{"formula": "SrGeBr6", "sg": "Fm-3m, cubic", "xc": "PET-MAD-S 1.6 (machine-learned potential)", "remark": "without LO-TO splitting", "highest-frequency Γ mode without LO–TO splitting [cm-1]": 210}
{"formula": "Ga2InN2As", "sg": "P3m1, trigonal", "xc": "PET-OMat-S (machine-learned potential)", "remark": "without LO-TO splitting", "highest-frequency Γ mode without LO–TO splitting [cm-1]": 598}
{"formula": "CdK2Te2", "sg": "Ibam, orthorhombic", "xc": "PBEsol", "remark": "without LO-TO splitting", "highest-frequency Γ mode without LO–TO splitting [cm-1]": 160}
{"formula": "ZnCuAgSr", "sg": "R3m, rhombohedral", "xc": "PET-OMAD-S (machine-learned potential)", "remark": "without LO-TO splitting", "highest-frequency Γ mode without LO–TO splitting [cm-1]": 194}
{"formula": "Ga3IrLa", "sg": "I4mm, tetragonal", "case": "constrained to the LaNiGa3 lattice", "xc": "SOGGA", "remark": "without LO-TO splitting", "highest-frequency Γ mode without LO–TO splitting [cm-1]": 271}
{"formula": "ordered Mg0.2Zn0.8Te", "sg": "I-4, tetragonal", "xc": "PBEsol", "remark": "without LO-TO splitting", "highest-frequency Γ mode without LO–TO splitting [cm-1]": 252}
{"formula": "YLa3O", "sg": "Pm-3m, cubic", "xc": "SevenNet-l3i5 (machine-learned potential)", "remark": "without LO-TO splitting", "highest-frequency Γ mode without LO–TO splitting [cm-1]": 194}
{"formula": "AuMg2Ba", "sg": "Cmcm, orthorhombic", "xc": "PBEsol", "remark": "without LO-TO splitting", "highest-frequency Γ mode without LO–TO splitting [cm-1]": 229}